DFT results

| Crystal | Case | Functional | Remark | Result |
|---|---|---|---|---|
| monoclinic HfO2 | Ba_Hf–W_Hf center, charge -2, spin 1, about C1 symmetry, nucleus: O with 2 Hf at 2.05 to 2.07 Å and 1 W at 2.08 Å, 2.08 Å from the atom with the most spin | r2SCAN on HSE06 geometries | in a test radical the isotropic part was over 25% off the all-electron value | isotropic ¹⁷O hyperfine coupling a -1.41 MHz; axial ¹⁷O hyperfine coupling b (A∥ = a + 2b) 1.93 MHz |
| adsorbed Zn(C2H5)2 on Ir(111) with preadsorbed C2H5 at 4.8 per nm² | 1.03 nm² cell | rev-vdW-DF2 | this method missed its lab check on clean surfaces; it may split as it lands; an adsorbed state may be short-lived | change in adsorption energy from the clean surface (positive if weaker) 1.25 eV |